Simulation summary

## α-beryllium oxide, based on the r2SCAN crystal structure
G0W0@r2SCAN results
computed smallest valence-to-conduction band separation at the same k-point: 11.20 eV
lab value: band gap 10.6 eV